Calculated properties

1. PbSn₂HgSe₄ (Cmmm): TM (remark: doubtful: it includes the strain energy of another functional's geometry) energy relative to the P2/m ordering -2.421 meV atom⁻¹
2. Sr₂TaO₄ (I4/mmm), -1.5% uniaxial deformation along [100]: r²SCAN volume per atom 15 Å³ per atom
3. VCuCd₂ (P4/mmm): PET-OMat-S (machine-learned potential) (remark: not the ground state; without LO-TO splitting) top zone-centre optical mode 216 cm-1
4. In₄GaScN₆ (P3): LDA (remark: doubtful: it includes the strain energy of another functional's geometry) E_f -0.5 eV per atom
5. InAl₂Ga₂Sb₅ (Cm), Imm2 ordered phase: HSE calculated electronic band gap 1.1 eV
6. magnesium tetraboride (Pnma), +3.6% biaxial strain parallel to (001): MS-PBEl calculated electronic band gap 0.2 eV
7. CrCu₂ZnN (P4/mmm): LDA DOS within ~0.2 eV of E_F 0.516 states/eV per atom, spin polarization near E_F 23.86 %, largest single-site spin moment (m_max) 1.303 Bohr magnetons
8. WMoIrCu (Pmm2), +1% uniaxial deformation along [010]: r²SCAN DOS within ~0.2 eV of E_F 0.640 states/eV per atom, average Fermi velocity 4.271 10⁵ m/s, total energy per atom referenced to zero strain 1.903 meV atom⁻¹, uniaxial stress (+ tensile, − compressive) 4.238 GPa
9. Ag₂ZnAlTe₄ (Ama2): r2SCAN+SOC (remark: doubtful: it includes the strain energy of another functional's geometry) E_f -0.3 eV per atom
10. HfCo₇ (P6̄m2): GGA-PBEsol DOS within ~0.2 eV of E_F 1.115 states/eV per atom, spin polarization near E_F -57.96 %, VRH shear modulus G 72.23 GPa, aggregate Young's modulus Y (VRH) 194.6 GPa, elastic stiffness constant C11 292.1 GPa, elastic stiffness constant C12 192.7 GPa
11. VAu (Pm3̄m): TM total magnetic moment per atom 1.2 μB/atom
12. MgPbHg₂Te₄ (I4̄2m): optB88-vdW calculated direct band gap 1.164 eV
13. V5Pt3 (P-4m2): PET-MAD-S 1.6 (machine-learned potential) (remark: without LO-TO splitting) top zone-centre optical mode 313 cm-1
14. NiAs-type MgTe (P63/mmc): M06-SX calculated direct band gap 3.124 eV, hole effective mass (harmonic mean over directions) 0.316 m_e [experiment: MgTe (zincblende, F-43m): band gap 3.4 eV (direct, low temperature)]
15. Ba3MoO6 (C2/m): r2SCAN0 optical absorption threshold at 10 per micron 5.095 eV, spectral reflectance at 589 nm 13.42 %, refractive index n (λ = 589 nm) 2.156, 589 nm extinction coefficient 0.000, refractive index n (λ = 193 nm) 1.737, 193 nm extinction coefficient 1.640
16. SrTi₂HfO₆ (P4/mmm): r2SCAN+rVV10 (remark: doubtful: it includes the strain energy of another functional's geometry) E_f -3.1 eV per atom